Calculated properties

Compound	Functional	Remark	Bond dissociation energy at 0 K [eV]
the gas-phase dissociation Mo(OMe) → Mo + OCH3	r2SCAN-D4//ωB97X-D3(BJ)	not checked against measurements	2.92